a hydrogen-like model (on r2SCAN's band mass) gives Au$_{i}$ in tetragonal ZnMgGeO$_{4}$ in P4$_{1}$22, #91 (remark: a hydrogen-like estimate) an E$_{C}$ − E$_{D}$ of 0.05 eV.
DFT (r2SCAN) predicts that the (01$\bar{1}$3) face of trigonal Sr$_{2}$KNClF in P3m1, #156 has an E$_{surf}$ of 0.44 J/m^2.
r2SCAN+rVV10 gives trigonal Nb$_{2}$Na$_{3}$O$_{4}$ in P$\bar{3}$m1, #164 an interlayer slip barrier per unit area of 0.45 meV/Å² and a sliding barrier ΔE$_{slide}$ (larger value if there are two inequivalent gaps) of 0.45 meV/Å².
r2SCAN+rVV10 predicts that the (2$\bar{1}$$\bar{1}$4) face of trigonal Zn$_{2}$BiLi$_{3}$O$_{6}$ in P3$_{1}$12, #151 has an E$_{surf}$ of 0.99 J/m^2.
hybrid DFT (HSE06) predicts that Ca6SnO8 in Cmmm has a calculated E$_{g}$^dir of 5.00 eV, a calculated density of 3.80 g cm⁻³ and a decomposition energy (negative if stable) of 66 meV/atom.
hybrid DFT (HSE06) predicts that orthorhombic YSr$_{2}$KTe$_{4}$ in Cmmm, #65 has a calculated electronic band gap of 2.19 eV.
r2SCAN+rVV10 predicts that tetragonal Ga$_{2}$InOs in P4$_{2}$/mnm, #136 has a total magnetic moment per atom of 0.00 μB per atom.
DFT (r2SCAN) predicts that monoclinic Ba$_{2}$O$_{4}$H$_{2}$ in P2$_{1}$/c, #14 has a total magnetic moment per atom of 0.00 μB per atom.